Simulation summary

formula; symmetry; case; method; remark; result
InS; C2/m; neutral S-on-In antisite, under +1% of biaxial strain in the (001) plane, 36-atom cell, In-rich; PET-OMat-S (machine-learned potential); doubtful: it includes the strain energy of another functional's geometry; defect formation energy 3.20 eV
HfTiSiGeTe8; -; sheet; DFT (PBE); -; mixing energy relative to isostructural HfTiGe2Te8 and HfTiSi2Te8 sheets 1.130 meV/atom
BiSbSeTe2; -; ultrathin sheet; HSEsol; -; electron affinity χ 4.43 eV
ordered Ge0.5Si0.5O2(0 0 1) surface; P2/c; 9.3 Å thick; r2SCAN meta-GGA; -; IP 7.88 eV
AgCu(0 0 1) surface; C2/m; 8.6 Å thick; vdW-DF-C09; doubtful: it includes the strain energy of another functional's geometry; surface formation energy 1.65 J m-2
SrNiO2; Cmcm; -; DFT (PBEsol); -; "average DOS within approximately ±0.2 eV of the Fermi level 0.424 states/eV per atom; spin polarisation of the electronic states near the Fermi level -38.20 %; largest local magnetic moment (spin contribution) 0.322 Bohr magnetons"
ordered Ge2.5Si1.5C(11-20) surface; R3m; 5.4 Å thick; DFT (PBEsol); -; calculated band-gap energy 0.00 eV
antifluorite Mg2Sn; Fm-3m; neutral antisite Sn on the Mg sublattice (Sn_{Mg}), supercell size: 24 atoms; DFT (PBEsol); -; average DOS within approximately ±0.4 eV of the Fermi level 0.161 states/eV per atom
PbSiGe2; P3m1; neutral antisite Pb on the Ge sublattice (Pb_{Ge}) (next to 3 Ge and 1 Si), supercell size: 36 atoms; DFT (PBEsol); -; "average displacement of first-nearest-neighbor atoms away from the defect site 0.189 Å; largest displacement magnitude among host-lattice atoms 0.213 Å"
CuPt-ordered In0.5Al0.5P(11-20) surface; -; 4.0 Å thick; DFT (PBEsol); -; electron affinity χ 3.77 eV
ordered Sn0.5Ge0.5O2(1 0 0) surface; I-4m2; 5.9 Å thick; DFT (PBEsol); doubtful: it includes the strain energy of another functional's geometry; surface formation energy 0.85 J m-2
ordered Ge0.0625Si0.9375; Amm2; substitutional B on the Si site (B_{Si}) (site 4 of 8), substituted fraction x = 1/30; WC; doubtful: it includes the strain energy of another functional's geometry; substitution energy 0.74 eV